When a palladium-for-silicon substitution (PdSi) in Heusler Fe2MnSi (site fraction 1/8) is calculated with HSE03, the average DOS within approximately ±0.4 eV of the Fermi level is 0.508 states/eV per atom, the spin polarization near the Fermi level is -42.63 %, the net μ_spin per cell is 68.17 Bohr magnetons and the maximum local spin moment is 3.477 Bohr magnetons.

When cubic IrNiV6 (Pm-3) is calculated with r²SCAN, the average DOS within approximately ±0.4 eV of the Fermi level is 0.953 states/eV per atom.

When a cadmium-for-aluminum substitution (CdAl) (site 1 of 3) in orthorhombic Al6Mn (site fraction 1/36) is calculated with LDA, the average DOS within approximately ±0.4 eV of the Fermi level is 0.362 states/eV per atom.

We ran r²SCAN on a palladium-for-cobalt substitution (PdCo) (site 3 of 3) in rhombohedral Co3Sn2Ti2 (R3m) (site fraction 1/12) and found that its average DOS within approximately ±0.4 eV of the Fermi level is 0.490 states/eV per atom, its spin polarization near the Fermi level is 32.80 %, its net μ_spin per cell is 5.017 Bohr magnetons and its maximum local spin moment is 1.334 Bohr magnetons.

We ran GAM on a carbon-for-oxygen substitution (CO) (next to 1 Ir) in tetragonal Ba2IrO4 (I4/mmm) (site fraction 1/20) and found that its average DOS within approximately ±0.4 eV of the Fermi level is 0.486 states/eV per atom.

When TiNb3C2N2 (I4/mmm) is calculated with OFR2, the average DOS within approximately ±0.4 eV of the Fermi level is 0.423 states/eV per atom.

When CaPd2GeSi (P4/nmm) is calculated with HSE, the average DOS within approximately ±0.4 eV of the Fermi level is 0.413 states/eV per atom.

We ran r²SCAN on monoclinic MoTa12W5 (Cm) (intermediate pair) and found that its average DOS within approximately ±0.4 eV of the Fermi level is 0.919 states/eV per atom and its defect–defect interaction energy (negative if attractive) is -0.003 eV.

When neutral antisite indium on the arsenic sublattice (InAs) in monoclinic AlAsIn3N3 (Pm) (simulation box of 32 atoms) is calculated with HSE, the average DOS within approximately ±0.4 eV of the Fermi level is 0.032 states/eV per atom.

When a manganese-for-cobalt substitution (MnCo) (site 1 of 3) in orthorhombic Co5Ni3 (Cmmm) (site fraction 1/20) is calculated with GGA-PBEsol, the average DOS within approximately ±0.4 eV of the Fermi level is 1.160 states/eV per atom, the spin polarization near the Fermi level is -56.50 %, the net μ_spin per cell is 41.8 Bohr magnetons and the maximum local spin moment is 2.700 Bohr magnetons.

When a neutral Mg-on-In antisite in MgCu2In (P63/mmc) (32-atom cell) is calculated with LDA, the average DOS within approximately ±0.4 eV of the Fermi level is 0.301 states/eV per atom.

When triclinic Cu4Pt7 (P-1) is calculated with rMS-RPBEl, the average DOS within approximately ±0.4 eV of the Fermi level is 0.888 states/eV per atom.

When a niobium-for-tantalum substitution (NbTa) in orthorhombic PdTa2 (Fmmm) (site fraction 1/18) is calculated with HSE, the average DOS within approximately ±0.4 eV of the Fermi level is 0.644 states/eV per atom.

When neutral antisite aluminum on the hafnium sublattice (AlHf) (next to 4 Al and 8 Hf) in tetragonal ordered Hf3In0.5Al0.5 (P4/mmm) (simulation box of 32 atoms) is calculated with vdW-DF3-opt2, the average DOS within approximately ±0.4 eV of the Fermi level is 0.860 states/eV per atom.

We ran GGA-PBEsol on monoclinic S7Y5 (C2/m) and found that its average DOS within approximately ±0.4 eV of the Fermi level is 0.174 states/eV per atom.

We ran HSE on a zinc-for-cobalt substitution (ZnCo) in rhombohedral Co3FeMg2 (R-3m) (site fraction 1/12) (remark: doubtful: the cell isn't fully relaxed) and found that its average DOS within approximately ±0.4 eV of the Fermi level is 0.309 states/eV per atom, its spin polarization near the Fermi level is -9.37 %, its net μ_spin per cell is 32.21 Bohr magnetons and its maximum local spin moment is 3.227 Bohr magnetons.

When monoclinic Hf2Se8VZr (P2/m) is calculated with vdW-DF, the average DOS within approximately ±0.4 eV of the Fermi level is 0.342 states/eV per atom, the spin polarization near the Fermi level is 66.61 % and the maximum local spin moment is 1.378 Bohr magnetons.

When a carbon-for-nitrogen substitution (CN) (site 6 of 6) in tetragonal HfN6TiZr4 (P4mm) (site fraction 1/24) is calculated with r2SCAN+SOC, the average DOS within approximately ±0.4 eV of the Fermi level is 0.341 states/eV per atom.

We ran optB88-vdW on Bi substituting for Te (site 1 of 5) in Hf3ZrSe3Te5 (P3m1) (1 in 20) and found that its average DOS within approximately ±0.4 eV of the Fermi level is 0.229 states/eV per atom.

We ran r2SCAN+SOC on rhombohedral Re3S4SnTe4 (R3m) and found that its average DOS within approximately ±0.4 eV of the Fermi level is 0.400 states/eV per atom.

When a germanium-for-arsenic substitution (GeAs) (next to 3 Mo and 1 Nb) in monoclinic As3MoNb (C2/m) (site fraction 1/18) is calculated with HSE, the average DOS within approximately ±0.4 eV of the Fermi level is 0.333 states/eV per atom.

We ran HSE on neutral antisite gallium on the gold sublattice (GaAu) in orthorhombic AuGaSnZr (Pmmm) (simulation box of 32 atoms) and found that its average DOS within approximately ±0.4 eV of the Fermi level is 0.342 states/eV per atom.

When a carbon-for-boron substitution (CB) in hexagonal B2BaPt8Sr (P6/mmm) (site fraction 1/6) is calculated with HSE, the average DOS within approximately ±0.4 eV of the Fermi level is 0.320 states/eV per atom.

When Ir substituting for Al in PdAl (P213) (1 in 16) is calculated with optB88-vdW, the average DOS within approximately ±0.4 eV of the Fermi level is 0.373 states/eV per atom.

When an iron-for-iridium substitution (FeIr) in tetragonal HfIrRhSn (I-4m2) (12.5% Fe-doped) is calculated with r2SCAN+SOC (remark: doubtful: the average over energy may be far from the value at the Fermi level itself, and can even change the other way), the average DOS within approximately ±0.4 eV of the Fermi level is 0.310 states/eV per atom.

When orthorhombic Nb2C (diniobium carbide) (Pbcn) is calculated with r2SCAN+SOC, the average DOS within approximately ±0.4 eV of the Fermi level is 0.475 states/eV per atom.

We ran vdW-DF2 on orthorhombic GeSiTi (Fdd2) and found that its average DOS within approximately ±0.4 eV of the Fermi level is 0.376 states/eV per atom.

We ran GGA-PBEsol on an yttrium-for-calcium substitution (YCa) in orthorhombic Al4CaNi2Sc (Amm2) (site fraction 1/4) and found that its average DOS within approximately ±0.4 eV of the Fermi level is 0.494 states/eV per atom.

When famatinite Cu3S4Sb (I-42m) is calculated with LDA, the average DOS within approximately ±0.4 eV of the Fermi level is 0.264 states/eV per atom.

When cubic Ag3PdSn2Zr2 (Pn-3m) is calculated with HSE, the average DOS within approximately ±0.4 eV of the Fermi level is 0.362 states/eV per atom.

When hexagonal AlB8Mg2Ta (P6/mmm) is calculated with revTPSS, the average DOS within approximately ±0.4 eV of the Fermi level is 0.155 states/eV per atom.

We ran HSE12s on Au substituting for Cu in Ni3CuAl6 (P3m1) (1 in 4) and found that its average DOS within approximately ±0.4 eV of the Fermi level is 0.180 states/eV per atom.